DFT results

[HSE06 hybrid DFT] interstitial-type O defect near the interface of an orthorhombic HfO₂(100) layer on non-crystalline SiO₂, 1.3 Å into the amorphous SiO2 from interface 1, bonded to 1 O + 1 Si at charge 0, bonded to 1 Hf + 1 Si at charge -2 (remark: one site in one model; a metastable level; this method missed its lab check; includes rebonding): vertical level above valence band of orthorhombic HfO2 (charge -1 to -2) = 3.93 eV, Franck-Condon relaxation energy in charge state -2 after the vertical transition from -1 = 2.40 eV, ΔQ (-1/-2) = 6.1 amu^½ Å